formula	space group	theory	remark	formation energy per atom [eV/atom]
Ag2TeCl6	R-3	rVV10	-	-0.7
PdCuSi₂	P4/mmm	PBEsol	-	-0.1
Ti₂SiN	P6₃/mmc	LDA	-	-1.5
PbMg5Se6	C2/m	SevenNet-l3i5 (machine-learned potential)	-	-1.1
NaBC	P6₃/mmc	RPA@r²SCAN	-	-0.1
Ga₃Al₃Sb₅As	P3m1	PBEsol	-	-0.1
CsBaAs	P4/nmm	r2SCAN	-	-1.0
Sn₄TeSeS₆	R3m	r2SCAN	-	-0.4
IrRhZnGa	F-43m	PET-MAD-S 1.6 (machine-learned potential)	-	-0.6
K2LiYI6	Fm-3m	SevenNet-0 (machine-learned potential)	-	-1.5
ZrNiSb	P6₃mc	HSE06	doubtful: it includes the strain energy of another functional's geometry	-0.8
InSbSe₄	C2/m	PBEsol	-	-0.2
LiCu₂VSe₄	P-42m	r2SCAN	-	-0.8
WAlSe₃S	Amm2	SOGGA	-	-0.4
Ga₃AlP₂Sb₂	P3m1	PBEsol	-	-0.2
Ga2AlB3N2As4	Cm	PBEsol+D3(BJ)	doubtful: it includes the strain energy of another functional's geometry	-0.1